Formula & Functional & Calculated smallest valence-to-conduction band gap at the same k-point [eV] \\
\hline
rocksalt GeTe & GGA-PBEsol & 0.270 \\